First-principles data

NaMnBi [P4/nmm], +1.5% biaxial strain in the (110) plane, other dimensions held by TASK -> magnetic moment 0.00 μB per atom
Mn4ZnO8 (manganese zinc oxide) [C2/m], biaxially strained by +0.8% in the (001) plane by PBE -> magnetic moment 0.15 μB per atom
YMoSe3 (yttrium molybdenum selenide) [P3m1], +3.6% (0001) biaxial strain, out-of-plane dimension fixed by PBE+D3(BJ) -> magnetic moment 0.40 μB per atom
LiAg2VO4 (lithium silver vanadium oxide) [Pmn21] by PBE+U -> magnetic moment 0.00 μB per atom
SmSbTe [P4/nmm], biaxially strained by +2% in the (110) plane by PBE -> magnetic moment 1.81 μB per atom
Ti3ReS8 (titanium rhenium sulfide) [P-6m2] by r²SCAN+rVV10 -> magnetic moment 0.03 μB per atom
BaMnPd3B (barium manganese palladium boride) [Pnma] by PBE -> magnetic moment 0.00 μB per atom
FeC2N2S2 [P-1] by optB88-vdW -> magnetic moment 0.00 μB per atom
V2Mn2CP2 [P-62m] by PBE -> magnetic moment 0.53 μB per atom
intermetallic Mn2Au3Ni3 [P-4m2] by r2SCAN -> magnetic moment 1.24 μB per atom
intermetallic CuNi7 [Fm-3m] by PBEsol -> magnetic moment 0.48 μB per atom
NaSrCoF6 [P1] by PBE+U -> magnetic moment 0.44 μB per atom
TiAu [Pm-3m], on the lattice of TiPd by PBE -> magnetic moment 0.35 μB per atom
Na2FeCdAs2 (sodium iron cadmium arsenide) [P-4m2], AFM, alternating (100) planes by PBE -> magnetic moment 0.00 μB per atom
intermetallic Ru5Co [P-3m1] by WC -> magnetic moment 0.18 μB per atom
V2Ag5O6 (vanadium silver oxide) [P-31m] by PBE+U -> magnetic moment 0.15 μB per atom
Mn3O2F4 [Pmn21] by LDA -> magnetic moment 1.44 μB per atom
Mn2CoPt [P4/mmm] by TPSS -> magnetic moment 2.26 μB per atom
Li5VO5 [C2/c] by r2SCAN -> magnetic moment 0.00 μB per atom
NaLuVO4 [Pbcm] by PBE+U -> magnetic moment 0.00 μB per atom
elemental manganese [Im-3m] by LDA (remark: not the ground state) -> magnetic moment 0.65 μB per atom
Hf2MoVO8 (hafnium molybdenum vanadium oxide) [Cmm2] by PBEsol -> magnetic moment 0.25 μB per atom
intermetallic NiCu [Pm-3m], with the lattice vectors of NiAl by PBE -> magnetic moment 0.11 μB per atom
Li8VO6 (lithium vanadium oxide) [R-3], +2.25% (0001) biaxial strain, out-of-plane dimension fixed by PW91 -> magnetic moment 0.07 μB per atom